Calculated properties

C18H17N3O (space group #4) | r²SCAN+rVV10 shifted to the HSE06 gap | direct absorption edge (α = 1 μm⁻¹) 3.73 eV | calculated excess of the optical onset over the energy gap 0.02 eV | direct absorption edge (α = 10 μm⁻¹) 3.73 eV | absorption coefficient at 589 nm from direct transitions 0.00 per μm | ideal solar cell efficiency for a 0.5 μm thick absorber with direct absorption only 0.4 %